First-principles data

1. NbNi2Pd3 (Cmmm): DFT (r2SCAN) magnitude of e²qQ/h at the Ni site 13.0 MHz, highest NQR transition frequency for Ni 6.50 MHz
2. trigonal NaLi$_{2}$CoH$_{6}$ (No. 164): DFT (r2SCAN) magnitude of e²qQ/h at the Li site 0.187 MHz, highest NQR transition frequency for Li 0.094 MHz, cobalt electric field gradient (V$_{zz}$) 2.90 ×10²¹ V/m², quadrupole asymmetry parameter for cobalt 0.00, magnitude of e²qQ/h at the Co site 29.5 MHz, highest NQR transition frequency for Co 6.31 MHz
3. monoclinic ordered KIn$_{1.5}$Ga$_{0.5}$I$_{3}$ (No. 12): r2SCAN+rVV10 magnitude of e²qQ/h at the Ga site 4.59 MHz, highest NQR transition frequency for Ga 2.32 MHz
4. triclinic C$_{9}$H$_{10}$ClCuNO$_{3}$P (No. 2): r2SCAN+rVV10 magnitude of e²qQ/h at the Cu site 24.9 MHz, highest NQR transition frequency for Cu 13.1 MHz, phosphorus electric field gradient (V$_{zz}$) -7.53 ×10²¹ V/m², quadrupole asymmetry parameter for phosphorus 0.24, chlorine electric field gradient (V$_{zz}$) -4.73 ×10²¹ V/m², quadrupole asymmetry parameter for chlorine 0.39
5. Ca2La3Ge3 (P63/mcm): DFT (r2SCAN) magnitude of e²qQ/h at the La site 41.1 MHz, highest NQR transition frequency for La 8.58 MHz, germanium electric field gradient (V$_{zz}$) 5.80 ×10²¹ V/m², quadrupole asymmetry parameter for germanium 0.59, magnitude of e²qQ/h at the Ge site 27.5 MHz, highest NQR transition frequency for Ge 4.45 MHz
6. orthorhombic CaLaCo$_{2}$Ge$_{4}$ (No. 38): DFT (r2SCAN) magnitude of e²qQ/h at the La site 20.6 MHz, highest NQR transition frequency for La 4.16 MHz
7. monoclinic BaCa$_{2}$F$_{6}$ (No. 12): DFT (r2SCAN) magnitude of e²qQ/h at the Ca site 2.05 MHz, highest NQR transition frequency for Ca 0.427 MHz
8. hexagonal KGe$_{2}$V$_{3}$O$_{9}$ (No. 194): r2SCAN+U magnitude of e²qQ/h at the Ge site 15.9 MHz, highest NQR transition frequency for Ge 2.65 MHz, vanadium electric field gradient (V$_{zz}$) 8.80 ×10²¹ V/m², quadrupole asymmetry parameter for vanadium 0.02, magnitude of e²qQ/h at the V site 11.1 MHz, highest NQR transition frequency for V 2.37 MHz
9. SrAuScTe3 (Cmcm): r2SCAN+rVV10 magnitude of e²qQ/h at the Sc site 9.43 MHz, highest NQR transition frequency for Sc 1.93 MHz
10. LaPtBi (P63mc): r2SCAN+rVV10 magnitude of e²qQ/h at the Bi site 85.3 MHz, highest NQR transition frequency for Bi 14.2 MHz
11. CsNaWBr6 (P-31c): r2SCAN+U+rVV10 magnitude of e²qQ/h at the Na site 0.621 MHz, highest NQR transition frequency for Na 0.310 MHz, tungsten electric field gradient (V$_{zz}$) 29.5 ×10²¹ V/m², quadrupole asymmetry parameter for tungsten 0.00, bromine electric field gradient (V$_{zz}$) 28.9 ×10²¹ V/m², quadrupole asymmetry parameter for bromine 0.26
12. monoclinic Ba$_{3}$Zr$_{2}$VO$_{9}$ (No. 12): r2SCAN+U magnitude of e²qQ/h at the V site 4.92 MHz, highest NQR transition frequency for V 1.05 MHz